We ran ωB97X-D3(BJ) on gaseous Ge(OH)(Me-amd)⁻ (doublet, rearranged, anion of: (N,N'-dimethylacetamidinato)(hydroxo)germanium) and found that its Ge-O distance is 1.882 Å and its shortest Ge-N distance is 2.000 Å.

We ran B3LYP-D4/C-PCM on TS1 for Ge–O cleavage by HCl in the SiGe cluster model GeH2(SiH3)-OH in aqueous solution (3 further explicit waters, etchant at 1 mol/L, its parts already together, associative path; at this point: Ge-Cl forms and 2 H transfers) and found that its Ge-O distance (bond to the leaving group) is 1.893 Å, its magnitude of the imaginary frequency is 431 cm-1, its Ge-Cl distance (forming bond) is 3.085 Å and its angle between the forming bond and the bond to the leaving group is 170 degrees.

We ran B3LYP-D4/C-PCM on the second transition structure along the aqueous reaction pathway for F⁻-mediated Ge–O scission in GeO2 modeled as a GeCl2(OH)-OGeH3 cluster (3 further explicit waters, etchant at 1 mol/L, associative path; at this point: Ge-O forms) and found that its Ge-O distance (bond to the leaving group) is 1.804 Å, its magnitude of the imaginary frequency is 73 cm-1, its Ge-O distance (forming bond) is 2.773 Å and its angle between the forming bond and the bond to the leaving group is 76 degrees.

When the first intermediate in the aqueous cleavage of the Ge-O bond of Ge(OH)2F-OGe(OH)3 (a cluster model of GeO2) by HF (3 further explicit waters, etchant at 1 mol/L, associative path; at this point: adduct) is calculated with B3LYP-D4/C-PCM, the Ge-O distance (bond to the leaving group) is 1.794 Å.

We ran B3LYP-D4/C-PCM on the fourth transition state in the aqueous cleavage of the Ge-O bond of GeF3-OSiH3 (a cluster model of SiGe's oxide) by water (3 further explicit waters, in pure water, associative path; at this point: Ge-O breaks) and found that its Ge-O distance (bond to the leaving group) is 2.796 Å and its magnitude of the imaginary frequency is 58 cm-1.

We ran B3LYP-D4/C-PCM on TS2 for aqueous Ge–O hydrolysis of Ge(OGeH3)(OH)2-OGeH3 (GeO2 cluster model) by H2O (3 further explicit waters, in pure water, associative path; at this point: 2 H transfers) and found that its Ge-O distance (bond to the leaving group) is 1.858 Å and its magnitude of the imaginary frequency is 651 cm-1.

We ran B3LYP-D4/C-PCM on the first intermediate in the aqueous cleavage of the Ge-O bond of Ge(OH)3-OGeH3 (a cluster model of GeO2) by HF with H3O⁺ (3 further explicit waters, etchant at 1 mol/L, its parts already together, associative path; at this point: adduct) and found that its Ge-O distance (bond to the leaving group) is 1.782 Å, its Ge-F distance (new bond) is 1.860 Å and its angle between the new bond and the bond to the leaving group is 93 degrees.

When the first intermediate along the pathway for aqueous Ge–O cleavage by H3PO4 in GeO2 modeled as the Ge(OH)F2-OGe(OH)3 cluster (3 further explicit waters, etchant at 1 mol/L, associative path; at this point: adduct) is calculated with B3LYP-D4/C-PCM, the Ge-O distance (bond to the leaving group) is 1.783 Å.

When GeH2(SiH3)-OH in an aqueous medium (starting species, no attack yet on the dash-marked bond) is calculated with B3LYP-D4/C-PCM, the Ge-O distance (bond to the leaving group) is 1.836 Å.

We ran B3LYP-D4/C-PCM on the first transition state for cleavage of the Ge–O bond in the GeO2 cluster model GeCl3-OGeH3 by OH⁻ in aqueous solution (3 further explicit waters, etchant at 1 mol/L, associative path; at this point: Ge-O forms and H transfer) and found that its Ge-O distance (bond to the leaving group) is 1.738 Å, its magnitude of the imaginary frequency is 40 cm-1, its Ge-O distance (forming bond) is 3.099 Å and its angle between the forming bond and the bond to the leaving group is 72 degrees.

When the sixth transition state in the aqueous cleavage of the Ge-O bond of Ge(OH)2F-OGe(OH)3 (a cluster model of GeO2) by HF (3 further explicit waters, etchant at 1 mol/L, associative path; at this point: Ge-O breaks) is calculated with B3LYP-D4/C-PCM, the Ge-O distance (bond to the leaving group) is 2.720 Å and the magnitude of the imaginary frequency is 37 cm-1.

We ran B3LYP-D4/C-PCM on the second transition state in the aqueous cleavage of the Ge-O bond of GeH3-OH by H3PO4 (3 further explicit waters, etchant at 1 mol/L, associative path; at this point: Ge-O breaks and H transfer) and found that its Ge-O distance (bond to the leaving group) is 2.389 Å and its magnitude of the imaginary frequency is 552 cm-1.

When the third transition state in the aqueous cleavage of the Ge-O bond of GeCl2(OH)-OGeH3 (a cluster model of GeO2) by H2O2 (keeping its O-O bond) (3 further explicit waters, etchant at 1 mol/L, associative path; at this point: Ge-O breaks) is calculated with B3LYP-D4/C-PCM, the Ge-O distance (bond to the leaving group) is 2.481 Å and the magnitude of the imaginary frequency is 91 cm-1.

We ran ωB97X-D3(BJ) on gaseous GeOF⁺ (singlet, cation of: fluorooxogermanium) and found that its Ge-O distance is 1.591 Å, its Ge-F distance is 1.644 Å and its F-Ge-O angle is 180 degrees.

When the first intermediate for Ge-O bond breaking with aqueous OH⁻ as the etching species (GeO2 represented by the GeCl2(OH)-OGeH3 cluster) (3 further explicit waters, etchant at 1 mol/L, associative path; at this point: adduct) is calculated with B3LYP-D4/C-PCM, the Ge-O distance (bond to the leaving group) is 1.780 Å.

We ran B3LYP-D4/C-PCM on the third intermediate in the aqueous cleavage of the Ge-O bond of Ge(OH)3-OSiH3 (a cluster model of SiGe's oxide) by water (3 further explicit waters, in pure water, associative path; at this point: adduct) and found that its Ge-O distance (bond to the leaving group) is 2.055 Å.

We ran B3LYP-D4/C-PCM on the fifth transition state in the aqueous cleavage of the Ge-O bond of Ge(OH)F2-OGe(OH)3 (a cluster model of GeO2) by water (3 further explicit waters, in pure water, associative path; at this point: Ge-O breaks) and found that its Ge-O distance (bond to the leaving group) is 2.779 Å and its magnitude of the imaginary frequency is 47 cm-1.

When the first intermediate in the aqueous cleavage of the Ge-O bond of Ge(OH)3-OGe(OH)3 (a cluster model of GeO2) by H2O2 (keeping its O-O bond) (3 further explicit waters, etchant at 1 mol/L, associative path; at this point: adduct) is calculated with B3LYP-D4/C-PCM, the Ge-O distance (bond to the leaving group) is 1.825 Å.

We ran B3LYP-D4/C-PCM on the third intermediate in the aqueous cleavage of the Ge-O bond of Ge(OH)F2-OGe(OH)3 (a cluster model of GeO2) by F⁻ (3 further explicit waters, etchant at 1 mol/L, associative path; at this point: adduct) and found that its Ge-O distance (bond to the leaving group) is 2.121 Å.

We ran B3LYP-D4/C-PCM on the second transition state of Ge-O bond rupture in the wet etching of GeO2 by aqueous HF2⁻ (cluster model Ge(OH)3-OGe(OH)3) (3 further explicit waters, etchant at 1 mol/L, associative path; at this point: H transfer) and found that its Ge-O distance (bond to the leaving group) is 1.945 Å and its magnitude of the imaginary frequency is 374 cm-1.

When the third transition state in the aqueous cleavage of the Ge-O bond of Ge(OH)3-OH by HCl (3 further explicit waters, etchant at 1 mol/L, its parts already together, associative path; at this point: Ge-O breaks) is calculated with B3LYP-D4/C-PCM, the Ge-O distance (bond to the leaving group) is 2.660 Å and the magnitude of the imaginary frequency is 58 cm-1.

When the third transition state in the aqueous cleavage of the Ge-O bond of Ge(OH)2F-OSiH3 (a cluster model of SiGe's oxide) by HCl (3 further explicit waters, etchant at 1 mol/L, its parts already together, associative path; at this point: Ge-O breaks) is calculated with B3LYP-D4/C-PCM, the Ge-O distance (bond to the leaving group) is 2.480 Å and the magnitude of the imaginary frequency is 30 cm-1.

We ran B3LYP-D4/C-PCM on the first intermediate in the aqueous cleavage of the Ge-O bond of Ge(OH)F2-OGe(OH)3 (a cluster model of GeO2) by OH⁻ (3 further explicit waters, etchant at 1 mol/L, associative path; at this point: adduct) and found that its Ge-O distance (bond to the leaving group) is 1.796 Å.

We ran B3LYP-D4/C-PCM on the first transition state in the aqueous cleavage of the Ge-O bond of GeCl2(OH)-OGeH3 (a cluster model of GeO2) by water (3 further explicit waters, in pure water, associative path; at this point: Ge-O forms) and found that its Ge-O distance (bond to the leaving group) is 1.754 Å, its magnitude of the imaginary frequency is 63 cm-1, its Ge-O distance (forming bond) is 2.552 Å and its angle between the forming bond and the bond to the leaving group is 79 degrees.

We ran B3LYP-D4/C-PCM on the third intermediate in the aqueous cleavage of the Ge-O bond of GeCl2(OH)-OGeH3 (a cluster model of GeO2) by F⁻ (3 further explicit waters, etchant at 1 mol/L, associative path; at this point: adduct) and found that its Ge-O distance (bond to the leaving group) is 2.017 Å, its Ge-F distance (new bond) is 1.831 Å and its angle between the new bond and the bond to the leaving group is 88 degrees.

When the second intermediate in the aqueous cleavage of the Ge-O bond of GeF3-OSiH3 (a cluster model of SiGe's oxide) by OH⁻ (3 further explicit waters, etchant at 1 mol/L, associative path; at this point: adduct) is calculated with B3LYP-D4/C-PCM, the Ge-O distance (bond to the leaving group) is 1.838 Å.

We ran B3LYP-D4/C-PCM on the third intermediate in the aqueous cleavage of the Ge-O bond of GeCl3-OGeH3 (a cluster model of GeO2) by HF2⁻ (3 further explicit waters, etchant at 1 mol/L, associative path; at this point: adduct) and found that its Ge-O distance (bond to the leaving group) is 1.986 Å, its Ge-F distance (new bond) is 1.844 Å and its angle between the new bond and the bond to the leaving group is 87 degrees.

We ran ωB97X-D3(BJ) on gaseous GeOF⁻ (singlet, anion of: fluorooxogermanium) and found that its Ge-O distance is 1.669 Å, its Ge-F distance is 1.864 Å and its F-Ge-O angle is 106 degrees.

When the third transition state in the aqueous cleavage of the Ge-O bond of Ge(OH)3-OSiH3 (a cluster model of SiGe's oxide) by NH3 (3 further explicit waters, etchant at 1 mol/L, associative path; at this point: 2 H transfers) is calculated with B3LYP-D4/C-PCM, the Ge-O distance (bond to the leaving group) is 2.001 Å and the magnitude of the imaginary frequency is 557 cm-1.

When the second transition state in the aqueous cleavage of the Ge-O bond of Ge(OH)F2-OGe(OH)3 (a cluster model of GeO2) by HF2⁻ (3 further explicit waters, etchant at 1 mol/L, associative path; at this point: Ge-F forms and H transfer) is calculated with B3LYP-D4/C-PCM, the Ge-O distance (bond to the leaving group) is 1.804 Å, the magnitude of the imaginary frequency is 109 cm-1, the Ge-F distance (forming bond) is 2.622 Å and the angle between the forming bond and the bond to the leaving group is 76 degrees.

When the third transition state in the aqueous cleavage of the Ge-O bond of Ge(OH)3-OSiH3 (a cluster model of SiGe's oxide) by H3PO4 (3 further explicit waters, etchant at 1 mol/L, associative path; at this point: Ge-O breaks) is calculated with B3LYP-D4/C-PCM, the Ge-O distance (bond to the leaving group) is 2.576 Å and the magnitude of the imaginary frequency is 62 cm-1.

When the second intermediate in the aqueous cleavage of the Ge-O bond of Ge(OH)3-OSiH3 (a cluster model of SiGe's oxide) by HF with H3O⁺ (3 further explicit waters, etchant at 1 mol/L, its parts already together, associative path; at this point: adduct) is calculated with B3LYP-D4/C-PCM, the Ge-O distance (bond to the leaving group) is 1.999 Å, the Ge-F distance (new bond) is 1.849 Å and the angle between the new bond and the bond to the leaving group is 180 degrees.